DFT results

formula  symmetry  case  theory  result
MgCd3Hf4N8  No. 5  -  TM  calculated E_g^dir 1.884 eV
Zr2N2O  No. 139  +2% biaxial strain in the (100) plane  DFT (PBEsol)  static dielectric constant 15.3